First-principles data

r²SCAN+rVV10 run on TaNbO5 (-111) (#2) finished: E_surf = 1.07 J m⁻²
DFT-r2SCAN run on PrAlO3 (praseodymium orthoaluminate) (#140), (310) surface plane finished: E_surf = 1.66 J m⁻²
DFT-r2SCAN run on MoO3 (molybdic anhydride) (#9), (10-1) surface plane finished: E_surf = 0.37 J m⁻²
r²SCAN+rVV10 run on KTi6Bi4Sb4 (0001) (#191) finished: E_surf = 0.24 J m⁻²
r²SCAN+U+rVV10 run on Cu15O8 (01-15) (#166) finished: E_surf = 0.88 J m⁻²
r²SCAN+rVV10 run on LaAgSb2 (P4/nmm), (101) surface finished: E_surf = 1.01 J m⁻²
r²SCAN+D4 run on Ag8C31N24S (1-11) (#1) finished: E_surf = 0.27 J m⁻²
DFT-r2SCAN run on NaCaSbO4 (001) (#91) finished: E_surf = 0.81 J m⁻²
r²SCAN+rVV10 run on ZnAlSbSe (01-18) (#160) finished: E_surf = 0.62 J m⁻²
DFT-r2SCAN run on Pb15CrS32 (211) (#79) (remark: may be polar) finished: E_surf = 0.37 J m⁻²
DFT-r2SCAN run on Na3GaO2(O2) (#2), (101) surface plane finished: E_surf = 0.50 J m⁻²
DFT-r2SCAN run on Li11N4H (10-10) (#186) (remark: may be polar) finished: E_surf = 1.21 J m⁻²